compound  case  method  result
gaseous CBr2  name: dibromomethylene  ωB97M-V//ωB97X-D3(BJ)  C 2p character of the excess-electron orbital in the relaxed anion 75 %; Br 4p character of the excess-electron orbital in the relaxed anion 22 %; RMS radius of the excess-electron orbital in the relaxed anion 1.6 Å
gaseous Ru(dmae)3  dmae: 2-dimethylaminoethoxo  PBE0-D3(BJ)  electric dipole moment 3.25 D; highest occupied molecular orbital (HOMO) energy -4.50 eV; calculated E_LUMO − E_HOMO 3.82 eV; zero-point energy (ZPE) 1153.6 kJ/mol; standard-state entropy at 298 K 619 J/(mol K); wavenumber of the strongest IR-active mode in the harmonic approximation 2917 1/cm